DFT results

We ran dielectric-dependent range-separated hybrid r²SCAN on Pb on Sn's site in free-standing monolayer 1T-SnSe2 (remark: such values missed their lab check) and found that its E(0/-1) - E_VBM is 1.72 eV, its E_CBM - E(0/-1) is 0.64 eV and its (0/-1) transition level referenced to vacuum is -5.33 eV.

We ran DFT-PBEsol on a 4-atom Zn cluster on bare β-Mo2N(001) (lowest form found, unreacted with the surface) (remark: the same calculation in r2SCAN+rVV10 missed its lab check; a much lower form may have been missed; the heaped form may be barely stable, or a saddle) and found that its binding energy per atom relative to isolated adatoms (positive = bound) is 0.06 eV, its detachment energy of one atom to an isolated adatom is 0.36 eV, its E_form per atom (vs. bulk metal) is -0.26 eV, its mean adsorption energy per atom relative to free atoms (positive = exothermic) is 1.84 eV and its fragmentation energy into adsorbed clusters of 2 and 2 atoms is 1.28 eV.

We ran rev-vdW-DF2 on the reaction Ir(hfac)(CO)2* → Ir(CO)2* + hfac* on Ir(111) precovered with 6.2 CH3 per nm² (1.61 nm² cell, hfac: hexafluoroacetylacetonate) (remark: this method missed its lab check on clean surfaces' barriers; the barrier may be too high, as the path starts above the reactants' lowest state) and found that its activation energy from the adsorbed reactant is 2.09 eV and its transition-state energy relative to the gas-phase reactant is 0.31 eV.

When a gain peak (mostly the O-C stretch of CH2 bonded to C and O) in the infrared difference spectrum (after less before, reacting groups only, field normal to the surface, 20 cm-1 line width) of the step O-H* + SiMe3(OEt) → O-SiMe2(OEt)* + CH4 on (101) surface of α-cristobalite SiO2 with 4.9 Q³ silanols/nm² (1.6 nm² cell) is calculated with r²SCAN+rVV10 (remark: not checked against measurements; the product may have lower forms), the gain in integrated IR intensity per cell, taken as that of one line of matching height is 59 km/mol.

We ran ωB97M-V//ωB97X-D3(BJ) on gaseous CoF(iPr-amd) (name: (N,N'-diisopropylacetamidinato)fluorocobalt) (remark: not a one-electron transition, so may not be a spectrum's first strong band) and found that its Co 3d character of the vertically ionized orbital is 98 % and its RMS radius of the orbital vacated by vertical ionization is 0.7 angstrom.

We ran r²SCAN+rVV10 on SrO-terminated tetragonal SrTiO3(001), initially clean, with 5.0 HBr nm⁻² adsorbed (1.21 nm² cell) (remark: a rebuilt layer, which a real surface needn't reach) and found that its mean net atomic charge (Bader) before modification, surface O that gains 1 added H neighbours is -1.39 e, its ⟨q_Bader⟩ after modification, surface O coordinated by 1 added H is -1.35 e, its mean length of the intact back bonds to Sr, Ti before the modification (surface O bonded to 1 H of the added atoms) is 2.492 Å and its mean length of the intact back bonds to Sr, Ti after the modification (surface O bonded to 1 H of the added atoms) is 2.492 Å.

We ran HSE06 (partly with r²SCAN force constants) + T-matrix on a vacancy on the Al sublattice of aluminum arsenide (AlAs) (charge -3) (remark: not checked against measurements; the defect's scattering is probably a little low; a charged defect's resonance can depend on the cell's size; the change in the bonds probably reaches beyond the atoms calculated; a lower structure may have been missed; this charge state may not be the stable one) and found that its f_res,min from the phonon scattering phase shifts, sharp or broad resonance is 3.2 THz.

We ran HSE06-D3//r²SCAN+rVV10 on HNMe2 adsorbed on zinc-blende ZnS(110), with one H2S for each top Zn, a third of them split into SH and H (coverage 0.82 per nm², intact) (remark: not checked against measurements; the surface is metastable, as it has a lower form; at best metastable, as a reacted form is lower in r2SCAN+rVV10) and found that its adsorption energy (negative if bound) is -0.47 eV.

We ran optB86b-vdW on r²SCAN geometries on vacancy-mediated migration of hafnium in iridium monosilicide (IrSi) [Pnma, no. 62] (on Ir's site, paired with a vacancy of Ir, axes b < a < c) (remark: not checked against measurements; activation energies built on it missed their lab check) and found that its diffusion barrier along [010] is 2.74 eV, its upper bound on the 3D migration barrier is 3.31 eV and its E_saddle,max (solute hops) − E_min (solute–vacancy pair) is 2.60 eV.

We ran DFT-r2SCAN on Ir on W's site in WN [Pm-3m] and found that its Bader charge on Ir is 0.51 e, its local magnetic moment on Ir is 0 Bohr magnetons, its trace of the relaxation volume tensor is -0.8 Å³ and its closest Ir-N contact is 2.03 angstrom.

We ran DFT-HSE06 on the Li_Zn–Mg_Zn complex in IGZO (InGaZnO4) [P2/m, no. 10] (Ga and Zn ordered in rows, charge 0, spin 1/2, about C1 symmetry, nucleus: O with 1 Ga at 1.91 Å, 1 Li at 2.03 Å and 1 Zn at 2.03 Å, with the most spin) and found that its ¹⁷O Fermi contact term is -50.5 MHz, its anisotropic ¹⁷O hyperfine coupling constant b (A∥ = a + 2b) is -127 MHz, its ¹⁷O quadrupolar coupling constant CQ is -13.7 MHz, its quadrupolar asymmetry parameter ηQ is 0.35, its site spin magnetisation (Voronoi-cell integration) is 0.842 electrons and its PAW-sphere s spin population of the atom is 0.012 electrons.

When the Ga_i defect in dititanium nitride (Ti2N) [P42/mnm, no. 136] is calculated with DFT-r2SCAN (remark: not checked against measurements), the solution energy of Ga relative to bulk Ga is 3.94 eV.

When a vacancy of Si in Si2N2O [Cmc21] (in its lowest form at each charge) is calculated with DFT-HSE06 (remark: a doubtful state; the supercell may bias an open shell's anisotropy; not checked against measurements), the gradient of formation energy against tensile biaxial strain, (001) plane, charge +1, p-type limit (EF at VBM) is 366 meV/% and the dE_f/dε (uniaxial stress ∥ [100], tensile ε > 0, q = +1, EF = E_VBM) is 32 meV/%.

When the F_i defect in molybdenum disilicide (MoSi2) [I4/mmm, no. 139] (under 1 bar each of HF and H2, if no compound forms) is calculated with DFT-r2SCAN (remark: not checked against measurements), the log₁₀ solubility of F (F/host atomic ratio) at 100 °C is -73.8, the log₁₀ solubility of F (F/host atomic ratio) at 400 °C is -42.9 and the log₁₀ solubility of F (F/host atomic ratio) at 800 °C is -28.5.

When a Ga atom (neighbours O at 1.87, 1.91 and 1.92 Å; H at 1.55 Å; nearest metal In at 3.01 Å; 1.55 Å from the defect) at an O vacancy with one H 2.3 Å away (charge -1; as H on metal; the missing O was bonded to 1 In and 2 Ga; the metals nearest to the vacant site are Ga at 1.7 Å, In at 1.7 Å, Ga at 2.2 Å, Zn at 3.2 Å and In at 3.2 Å) in amorphous In-Ga-Zn-O (In:Ga:Zn = 2:1:1) is calculated with HSE06 ΔSCF on r²SCAN geometries (remark: not checked against measurements; a learned potential made the glass; it may ionize in a larger cell; metals trap two of the electrons, and in HSE06 such forms are almost never as stable as charge +1; without the cell's charged background, about 0.2 eV higher per unit of positive charge), the Ga 2p core-level shift (CLS) from the mean Ga binding energy in the pristine film is 0.10 eV.

We ran PBEsol on r²SCAN geometries on Au at an Ir site in a-Ir45Ta55 (mean over sites) (remark: not checked against measurements; a learned potential made the glass; only 2 sites gave a value; sites were chosen for an easy hop of the host's atom) and found that its impurity–vacancy binding energy with a neighboring V_Ir (positive values mean attraction) is 0.12 eV and its vacancy-mediated migration barrier into an adjacent Ir vacancy is 0.88 eV.

When the I_i defect in titanium monosilicide (TiSi) [Pnma, no. 62] (I takes a site of Si and pushes that atom out, under 1 bar each of HI and H2, if no compound forms) is calculated with PBEsol on rescaled r²SCAN geometries (remark: not checked against measurements; the lowest interstitial has a host atom off its site, which may take a high barrier to reach; in the undisturbed crystal it would dissolve less, bind to vacancies much more strongly and perhaps move faster; the small cell strains the interstitial, raising its energy), the log₁₀ solubility of I (I/host atomic ratio) at 100 °C is -106.9, the log₁₀ solubility of I (I/host atomic ratio) at 400 °C is -61.6 and the log₁₀ solubility of I (I/host atomic ratio) at 800 °C is -40.5.

We ran r²SCAN+rVV10//rev-vdW-DF2 on the decomposition of chemisorbed or physisorbed CH2N(CH2)CH2CH2N to surface-bound CH2N(CH)CH2CH2N and H on Co/Si-terminated CoSi2(110) (remark: the same calculation in rev-vdW-DF2 missed its lab check) and found that its activation energy from the adsorbed reactant is 0.59 eV.

We ran DFT-r2SCAN on an O atom (neighbours Zn at 1.97 Å (which has 3 O), Zn at 2.13 Å (5 O), Zn at 2.13 Å (4 O), In at 2.17 Å (6 O), Zn at 2.50 Å (5 O); 2.51 Å from the defect) at an O vacancy with one H 2.3 Å away (charge -1; as H on metal; the missing O was bonded to 1 In and 3 Zn; the metals nearest to the vacant site are In at 1.5 Å, Zn at 1.7 Å, Zn at 1.9 Å, Zn at 2.4 Å and Zn at 3.4 Å) in non-crystalline In-Zn oxide of metal composition In:Zn = 1:1 (remark: such values missed their lab check; a learned potential made the glass; it may ionize in a larger cell; metals trap two of the electrons, and in HSE06 such forms are almost never as stable as charge +1) and found that its electric quadrupole coupling constant C_Q of the O-17 nucleus is -2.52 MHz and its ηQ is 0.79.

We ran DFT-HSE06 on the Si_Al–Zn_Al complex in sapphire (aluminum oxide) (charge -1, spin 1/2, about C1 symmetry, nucleus: Al with 6 O at 1.84 to 1.97 Å, 3.37 Å from the atom with the most spin) (remark: this charge is never the stable one; the isotropic part lacks core polarization) and found that its isotropic hyperfine parameter a for ²⁷Al is 18.2 MHz and its b(²⁷Al) = (A∥ − A_iso)/2 is 1.09 MHz.

When tin segregated at the Mo(110)∥Ru(0001) coincidence interface (one solute atom per 1.05 nm², matched at 15:16 surface cells, rotated by 24.7°, Ru strained by 3% and 0.9%) is calculated with DFT-r2SCAN (remark: not checked against measurements; an idealized interface, with no sites tried inside the Ru), the minimum segregation energy over all sites, relative to a substitutional site in bulk Mo (negative if bound) is -0.47 eV.

We ran harmonic transition-state theory on r²SCAN+rVV10//rev-vdW-DF2 on the reaction CH3CH2OH* → CH3CHOH* + H* on Rh(111) precovered with 3.0 CH2CHCH2 per nm² (1.01 nm² cell) (remark: the same calculation in rev-vdW-DF2 missed its lab check on clean surfaces' barriers; the slab's lower magnetic state isn't used) and found that its base-10 logarithm of the forward reaction rate constant in s⁻¹ at 200 °C is 6.0, its base-10 logarithm of the forward reaction rate constant in s⁻¹ at 300 °C is 7.0, its base-10 logarithm of the forward reaction rate constant in s⁻¹ at 400 °C is 7.7 and its log₁₀(k_−1/s⁻¹), reverse step, per site with θ = 1 for each reacting adsorbate, T = 300 °C is 7.5.

When the C_Ge–N_Ge complex in germanium (Ge) (at the measured lattice, charge 0, C3v symmetry, local vibrational mode: the 2nd highest of 3, 2-fold degenerate) is calculated with RPBE (remark: the cell may be too small), the harmonic wavenumber for a supercell of 64 lattice sites with single-k-point sampling is 552 cm⁻¹.

We ran LAK on r²SCAN geometries on an O atom (bonded to 3 Ga; 2.68 Å from the defect) at interstitial H (charge +1; as a hydroxyl; nearest metals Ga at 2.4 Å, Zn at 2.4 Å, Ga at 2.7 Å, Ga at 2.7 Å and Zn at 2.9 Å) in non-crystalline Ga-Zn oxide of metal composition Ga:Zn = 1:1 (remark: such values missed their lab check; a learned potential made the glass; includes a lasting rearrangement of the glass) and found that its electric quadrupole coupling constant C_Q of the O-17 nucleus is 3.81 MHz.